First-principles data

Within PBEsol, TiW in Cmmm is found to have a bulk modulus of 210 GPa.

CsFeO2 in Fd-3m, cubic was studied in r2SCAN+U, where its bulk modulus equals 82 GPa.